amorphous InGaZnO4 of low density (5.24 g/cm³), O atom (bonded to 1 In, 1 Ga and 1 Zn; 3.71 Å from the defect) at an O vacancy with one H 2.3 Å away (charge +1; as H on metal; the missing O was bonded to 1 In, 1 Ga and 1 Zn; the metals nearest to the vacant site are In at 2.1 Å, Zn at 2.4 Å, Ga at 3.3 Å, In at 3.5 Å and Zn at 3.7 Å) by r2SCAN (remark: not checked against measurements; a learned potential made the glass; includes a lasting rearrangement of the glass; without the cell's charged background, about 0.2 eV higher per unit of positive charge; with the core hole its sign may differ) => initial-state O 1s binding-energy shift (relative to its element's mean in the defect-free film) 0.08 eV, initial-state O 1s binding-energy shift (relative to the same atom without the defect) 0.02 eV